Calculated properties

formula, symmetry, case, method, remark, mean electron mass [electron masses], observed
brucite MgH₂O₂, "P3̄m1, trigonal", -, LDA, -, 0.43, -
Hf3ZrO8, P-4m2, +1% uniaxial strain along [100], PBE, doubtful: the differences between the cells may be largely numerical noise or rounding, 1.04, -
monoclinic In₄AlGaSe₃S₃, "Cm, monoclinic", "+2% biaxial strain in the (001) plane, other dimensions held", PBE+D3(BJ), -, 0.24, -
monoclinic ordered Cd₀.₂₅Zn₀.₇₅S₀.₇₅Se₀.₂₅, "Cm, monoclinic", "+1.6% biaxial strain in the (001) plane, other dimensions held", PBE, -, 0.13, -
tetragonal HfSnSi₂O₈, "I4̄m2, tetragonal", -, r²SCAN, -, 0.44, -
alpha-LiAlO₂, -, at 12 GPa, r2SCAN+D3(BJ), -, 0.57, -
hexagonal ordered W₀.₇₅Mo₀.₂₅Te₂, "P6̄m2, hexagonal", -1.5% biaxial strain in the (0001) plane, rev-vdW-DF2, -, 0.42, -
trigonal TiSn₂SSe₅, "P3m1, trigonal", -, MS2, -, 0.72, -
rhombohedral ordered Sn₀.₇₅Si₀.₂₅O₂, "R3̄, rhombohedral", -, optB88-vdW, -, 0.13, -
tetragonal ordered Rb₀.₆Na₀.₄Br, "I4/mmm, tetragonal", +4.5% biaxial strain in the (001) plane, PBE, -, 0.40, -
BaSrTi2O6, I4mm, -, PBEsol, -, 0.57, -
orthorhombic Sr₃HfTi₂O₉, "Cmmm, orthorhombic", -, mBJ, doubtful: the result may have an error that comes from the set-up or the analysis, 0.99, -
MgZnW2O8, P2, -, r²SCAN, -, 1.84, -
rhombohedral ZrSn₃S₈, "R3̄m, rhombohedral", +0.8% uniaxial strain along [0001], AM05, -, 0.48, -
brookite TiO2, Pbca, +1.6% biaxial strain in the (010) plane, PBE+U, -, 1.38, "unstrained TiO2 (anatase, I41/amd): electron mass 1 m_e (single crystal)"
rhombohedral Ga₅AlN₆, "R3, rhombohedral", +1% uniaxial strain along [0001], PBEsol+D3(BJ), -, 0.19, -
orthorhombic ordered GaP₀.₂₅As₀.₇₅, "Pmm2, orthorhombic", -, LDA, -, 0.04, "GaP0.25As0.75 (alloy, F-43m): electron mass 0.15 m_e (5.7e+18 carriers per cm³, 300 K, n-type, reflectivity and Faraday rotation)"
monoclinic LuScTaNbO₈, "P2, monoclinic", +3% biaxial strain in the (010) plane, PBEsol, doubtful, 4.38, -
tetragonal KCuTiN₂, "P4̄m2, tetragonal", -, RPBE, -, 0.91, -
monoclinic La₄O₃S₃, "P2/m, monoclinic", at 1.5 GPa, PBEsol, -, 0.77, -
cubic perovskite YAlO₃, "Pm3̄m, cubic", -, PBE, -, 0.47, -
Ge2ZrTiO8, P2, +1.5% biaxial strain in the (001) plane, PBE, -, 1.94, -
ordered AlSe₀.₅S₀.₅, -, "two-dimensional (2D) nanosheet, on the lattice of Ga2SeS", LDA, -, 0.51, -
orthorhombic Si₂GeO₆, "C222, orthorhombic", +1% biaxial strain in the (100) plane, PBEsol, -, 0.54, -